DFT results

At the PBEsol ΔSCF on r2SCAN+rVV10 geometries level, an F atom (bonded to Xe) of intact adsorbed XeF2 on pristine (001) facet of m-HfO₂ (surface coverage 0.95 nm⁻²) (remark: not checked against measurements; the surface is metastable, as it has a lower form; at best metastable, as a reacted form is lower; less sure, as electrons probably drifted into a level that the hole pulls down) shows an EB(F 1s) − EB(F 1s, F bonded to Xe in XeF₂ gas) of -1.02 eV.